Simulation summary

Formula  Symmetry  System  Method  Remark  Result
octafluorocyclobutane adsorbed on dried amorphous SiO2, with strained, exposed Si and 1.4 free OH per nm²  -  not dissociated, surface concentration 0.69E14 cm-2  r2SCAN+rVV10  one small patch, and a learned potential made the glass; the surface is metastable, as it has a lower form  d_min(F_ads···Si_surf), nonbonded 2.88 angstrom; maximum change in C–F bond length upon adsorption 0.011 angstrom
4H-silicon carbide  -  F_C–V_C complex, 4H polytype, charge +3, on the C site with 4 Si at 1.89 Å and the C site with 4 Si at 1.88 to 1.90 Å, atom: Si with 2 C at 1.93 to 1.94 Å and 1 Si at 2.36 Å, 1.4 Å from the defect  HSE06 ΔSCF on r2SCAN geometries  such values missed their lab check; the frozen core may make Si's shifts 10 to 20% too large  silicon 2p core-electron binding energy minus its value at the same site in the defect-free lattice 0.67 eV; Si 2p XPS chemical shift vs. the mean of all silicon sites in the defect-free crystal 0.69 eV
non-crystalline In–Ga–Zn oxide with [In]:[Ga]:[Zn] = 10:1:1  -  O atom (bonded to 4 In; 3.42 Å from the defect) at interstitial H (charge -1; as H on metal; nearest metals In at 1.8 Å, In at 2.0 Å, Ga at 3.2 Å, In at 3.3 Å and Zn at 3.5 Å)  DFT (r2SCAN)  not checked against measurements; a learned potential made the glass; usually not the lowest form at this charge; without the cell's charged background, about 0.2 eV higher per unit of positive charge; with the core hole its sign may differ  O 1s binding energy shift without final-state effects, relative to the O average in the defect-free film 0.01 eV; initial-state oxygen 1s core-electron binding energy minus that of the same atom without the defect -0.11 eV
diamond cubic Si  Fd-3m  Al on Si's site next to S on Si's site, charge 0, spin 1/2, about Cs symmetry, nucleus: Si with 4 Si at 2.35 to 2.36 Å, 3.66 Å from the atom with the most spin  r2SCAN on HSE06 geometries  -  local spin population from Voronoi analysis 0.018 electrons
CoH(PF3)4(ad) → Co(PF3)4(ad) + H(ad) on Al/Co-terminated CoAl(110) precovered with PF3 at 1.9 × 10¹⁴ cm⁻²  -  surface cell area 1.6 nm²  RPBE//rev-vdW-DF2  the program warned about an electronic state  apparent activation energy relative to the gas-phase reactant 1.17 eV; coverage-induced shift of the transition-state energy from its clean-surface value, both relative to the gas phase 0.08 eV
a Ga dangling bond (backed by three N) near the interface of SiO2 on the polar faces of Al0.25Ga0.75N  -  0.6 Å into the Al0.25Ga0.75N from interface 1, the metal face, (0001), of Al0.25Ga0.75N against SiO2, total charge 0, reaction: Ga• + H2 → Ga-H + H  HSE06 + transition-state theory with a kT/h prefactor  one path at one site in one model; the H2 is bound to the site; the released atom ends up bonded, not free; not checked against measurements  log10(kf/s⁻¹) with zero-point energy correction at 125 °C 1.5; log10(kf/s⁻¹) with zero-point energy correction at 400 °C 6.4; log10 k_−1 (k_−1 in s⁻¹, reverse step, ZPE-corrected) at 125 °C 3.4; log10 k_−1 (k_−1 in s⁻¹, reverse step, ZPE-corrected) at 400 °C 7.5
hydroxylated (-111) face of monoclinic-phase HfO2 bearing 2.3 terminal and 2.3 bridging OH groups per square nanometer  -  surface Hf atom (bonded to 6 O, and to N of the adsorbate; 1.8 Å below the adsorbate-free surface's top heavy atom) beside the adsorbed product of the step O-Hf(NMe2)3* → O-HfH(NMe2)2* + MeN=CH2 (earlier: Hf(NMe2)4 binds at O-H and loses NMe2 as HNMe2), surface coverage 0.76 nm⁻²  PBEsol ΔSCF on r2SCAN+rVV10 geometries  its lab check passed, but had no case like this; its calibration, in a metal, may not carry over; the product may have lower forms; less sure for a transition metal in a compound  Hf 4f7/2 core-electron binding energy (CEBE) from the adsorbate-free substrate's vacuum level on a scale anchored to one measured line 20.94 eV
aqueous half-reaction [CrO3F2]²⁻ + H2O + 3 H⁺ + 3 e⁻ ⇌ [CrF2(OH)3(H2O)]²⁻  -  -  PBE0-D3(BJ)/SMD//B3LYP-D4 with no outer waters  the same calculation in ωB97M-V/SMD missed its lab check; the method's mean absolute error on like measurements is 0.38 V  standard electrode potential relative to the standard hydrogen electrode (SHE) 1.25 V
ferroelectric lithium niobate  R3c, rhombohedral  Si_O  hybrid DFT (HSE06)  a charge may not be stable; the host's gap is unsure  (1-/2-) thermodynamic transition level above the valence band edge 4.99 eV; (1-/2-) thermodynamic transition level below the conduction band edge 0.24 eV
β-Ga2O3  C2/m  Rh on Ga's site, in its lowest form at each charge  DFT (r2SCAN)  the supercell may bias an open shell's anisotropy; not checked against measurements  lowest principal value of the force dipole tensor at defect charge q = +2, Fermi level at the top of the valence band (positive when it dilates the crystal) 0.5 eV; intermediate principal value of the force dipole tensor (elastic dipole, positive for dilation of the crystal) in the +2 charge state, EF at the valence band top 3.4 eV; largest principal elastic dipole component, q = +2, Fermi level referenced to and set at the VBM (positive sign for lattice dilation) 4.1 eV
lone Ag atom on a substrate-free pristine 1T-ZrS2 single layer  -  saddle-point geometry for through-sheet diffusion  r2SCAN+rVV10  -  d⊥ from the sheet mid-plane 0.02 angstrom; electrons lost by Ag according to Bader charge analysis 0.21 e; m_Hirshfeld(Ag) 0.01 Bohr magnetons; spin moment of the whole cell (N↑ − N↓) 1 Bohr magnetons; nearest-neighbour Ag–S distance 2.41 angstrom; nearest-neighbour Ag–Zr distance 2.64 angstrom
the reaction Ti(CH3)2Cp2(g) + 2 SiH4(g) → TiSi2(s) + 6 C2H4(g)  -  -  r2SCAN+rVV10//rev-vdW-DF2  this method missed its lab check, putting depositions too far uphill  electronic reaction energy ΔEr 0.92 eV; reaction free energy at 200 °C with each gas at 1 bar -1.13 eV; reaction free energy at 300 °C with each gas at 1 bar -1.63 eV; reaction free energy at 400 °C with each gas at 1 bar -2.12 eV
the reaction H2* + Cl* → HCl* + H* on Si-terminated PtSi(011) (axes b < a < c)  -  -  rev-vdW-DF2  not checked against measurements  surface reaction energy ΔE, each adsorbate in its own cell 0.71 eV
CH3C(ads) → CH2C(ads) + H(ads) on HfSi(210) (Si termination, b < c < a setting)  -  -  harmonic transition-state theory on rev-vdW-DF2  this method missed its lab check on barriers  log10 of the forward rate coefficient in s⁻¹ at 200 °C 7.9; log10 of the forward rate coefficient in s⁻¹ at 300 °C 8.7; log10 of the forward rate coefficient in s⁻¹ at 400 °C 9.3; log10 of the reverse rate constant in s⁻¹ at 300 °C, per site at unit coverages 9.7
solid Pd(C10H5F7NO)2 (C10H5F7NO has SMILES [O-]C(=Cc1ccccn1)C(F)(F)C(F)(F)C(F)(F)F)  -  molecular crystal, space group P21/c, 2 formula units per primitive cell  rev-vdW-DF2  -  calculated density 2.120 g/cm^3; unique-axis length 5.793 angstrom
the gas-phase ion-pair formation e⁻ + MoO2I → MoO2⁺ + I⁻ + e⁻  -  -  PBE0-D3(BJ)//ωB97X-D3(BJ)  not checked against measurements  thermodynamic threshold energy at 0 K 8.92 eV
pristine anatase TiO2(101)  -  surface Ti atom (bonded to 5 O, and to O of the adsorbate; 0.7 Å below the adsorbate-free surface's top heavy atom) beside intact adsorbed MeOH, surface coverage 0.86 nm⁻²  r2SCAN ΔSCF on r2SCAN+rVV10 geometries  less sure for a transition metal in a compound  ΔBE(Ti 2p3/2) vs. the substrate peak 0.04 eV; initial-state contribution to the Ti 2p3/2 core-level shift relative to the substrate peak -0.17 eV; Ti 2p3/2 XPS shift due to final-state effects, measured from the substrate's own peak 0.21 eV
a-In-Ga-Zn-O (In:Ga:Zn = 1:4:1) containing an O_i defect  -  at a site where it rests at charge 0 as a peroxide ion, with O bonded to Ga at 1.90 Å, Zn at 2.00 Å, and O bonded to Ga at 2.00 Å, Ga at 2.18 Å, Fermi level at the conduction band minimum, against ½O2  hybrid DFT (HSE06)  a learned potential made the glass; not checked against measurements, and a related check on crystals missed; a single hole may be bound too weakly; one site in one model  E_form, charge state -1 -0.44 eV
near-interface N vacancy in Si2N2O/Si(001)  -  3-coordinated site (all Si) in amorphous Si2N2O, 0.7 Å away from interface 2  hybrid DFT (HSE06)  one site in one model; one charge is only metastable; the defect moves or rebonds away from this site; this method missed its lab check; includes rebonding  ε_vert(0→+1) − EV(Si) 0.10 eV; lattice relaxation energy following the vertical 0 → +1 transition 1.21 eV; mass-weighted structural difference between the equilibrium geometries in charge states +1 and 0 9.9 amu^½ Å
a parallel bilayer of ZrSe2 on GaSe in AbbA AbC stacking  -  sites lettered from the bottom, anions in capitals, strained to a common lattice  HSE06-D3(BJ) on r2SCAN+rVV10 geometries  not checked against measurements; sensitive to the layer spacing, which this method didn't relax  ΔE_stack (reference: AbbA BcA) 119.61 meV per unit cell
NH3-mediated Si–Ge bond hydrolysis in Si(GeH3)(OH)2–GeH3 (SiGe cluster model) in water  -  associative pathway, 3 additional explicit waters, etchant concentration 1 mol/L  LC-ωPBE-D3(BJ)/SMD//B3LYP-D4  this method missed its lab check; in ωB97M-V/SMD it lies below a neighboring minimum, so is no barrier from that side  free energy of the Si–O bond-forming transition state TS1 relative to the isolated reactants at 25 °C 57.4 kJ mol⁻¹; free-energy change from the separated reactants to the second transition state (Si–Ge bond scission accompanied by hydrogen transfer) at 25 °C 53.7 kJ mol⁻¹
wurtzite zinc oxide  P63mc, hexagonal  Hf_Zn, net charge +2 e  DFT-PBEsol  -  on-site IFC of Hf (softest axis) 27.2 eV/Å²; intermediate principal on-site spring constant k_mid of hafnium 32.8 eV/Å²; on-site IFC of Hf (stiffest axis) 32.8 eV/Å²
Pt substitutional at the Mo site of freestanding single-layer 2H-MoS2  -  -  rev-vdW-DF2  such values missed their lab check  (2+/1+) thermodynamic transition level above the valence band edge -0.62 eV; (2+/1+) thermodynamic transition level below the conduction band edge 2.35 eV; ε(+2/+1) vs. vacuum -6.78 eV; (1+/0) thermodynamic transition level above the valence band edge 0.43 eV; (1+/0) thermodynamic transition level below the conduction band edge 1.29 eV; ε(+1/0) vs. vacuum -5.73 eV
the gas-phase reaction SiH2(NMe2)2 + NH3 → SiH2(NH2)(NMe2) + HNMe2  -  -  PBE0-D3(BJ)  not checked against measurements  ΔH(298 K) of reaction 6.1 kJ mol⁻¹; ΔrS(298 K, 1 bar) 28 J/(mol K)